First-principles data

Formula & Space group & System & Theory & Remark & Result \\
\hline
NbMnSi & P$\bar{6}$2m, No. 189 & (10$\bar{1}$0)-oriented surface, top layer Nb, then Si & r2SCAN & - & work function 3.77 eV \\
diamond-cubic Ge & Fd-3m & As on Ge's site next to interstitial H & HSE06 & - & binding energy (positive if they attract) (As_Ge(+1) + H_i(-1) → As_Ge–H_i(0)) 0.90 eV \\
C49 TiSi2 & Cmcm & dilute Sr solute & r2SCAN & it replaces Ti & heat of solution at saturation 4.02 eV; change of volume 20.4 Å³ per solute atom \\
CuAu-ordered Ga2AsP & P-4m2 & P on Ga's site & HSE06 & - & transition level above valence band (+2/+1) 0.87 eV; transition level below conduction band (+2/+1) 1.02 eV; transition level above valence band (+1/0) 1.08 eV; transition level below conduction band (+1/0) 0.81 eV; transition level above valence band (0/-1) 1.77 eV; transition level below conduction band (0/-1) 0.12 eV \\
wurtzite AlN & P63mc & C on N's site next to Ga on Al's site & HSE06 & C_N–Ga_Al(+5) may not be converged; C_N(+5) may not be converged & binding energy (positive if they attract) (C_N(+5) + Ga_Al(0) → C_N–Ga_Al(+5)) 0.94 eV \\
UAu$_2$Al & Pnma, No. 62 & (1 0 0)-oriented surface, top layer U, then Al & r2SCAN & - & moment within spheres of topmost atoms (U) 2.73 μB \\
Sr$_3$P$_6$O$_6$N$_8$ & P$\bar{3}$, No. 147 & Si substituting for N (SiN), on the 6g position, fractional coordinates 0.03, 0.33, 0.39 & HSE06 & - & transition level above valence band (0/-1) 3.10 eV; transition level below conduction band (0/-1) 2.91 eV \\
In$_3$SeCl$_7$ & P3m1, No. 156 & - & HSE06 & - & calculated layer band gap 4.07 eV \\